DFT (r2SCAN) run on S substituting for Si at the coincidence interface of tetragonal WSi₂(110) with Ta-terminated WC-type TaN(0001), area per solute 0.71 nm², supercell with 4:9 surface cells, rotation angle 0.2°, in-plane strains in TaN of 3.1% and 2.3% (remark: not checked against measurements; an idealized interface, with no sites tried inside the TaN; the host has moments that may be an artifact; the conductor would break within itself first) finished: free-surface segregation energy from a substitutional site in bulk WSi2 (negative if bound) (solute on the WSi2 fracture surface) = -3.23 eV
DFT (r2SCAN) run on As substituting for Si at the coincidence interface of tetragonal WSi2(110) with N-terminated TiN(111), one solute atom per 0.71 nm², matched at 4:9 surface cells, rotated by 0.2°, TiN strained by 1.2% and 0.4% (remark: not checked against measurements; an idealized interface, with no sites tried inside the TiN) finished: free-surface segregation energy from a substitutional site in bulk WSi2 (negative if bound) (solute on the WSi2 fracture surface) = -2.60 eV
DFT (r2SCAN) run on As substituting for Si at the coincidence interface of tetragonal WSi2(110) with Si-terminated 3C-SiC(111), area per solute 0.71 nm², supercell with 4:9 surface cells, rotation angle 0.2°, in-plane strains in SiC of -1.7% and -2.5% (remark: not checked against measurements; an idealized interface, with no sites tried inside the SiC) finished: free-surface segregation energy from a substitutional site in bulk WSi2 (negative if bound) (solute on the WSi2 fracture surface) = -1.31 eV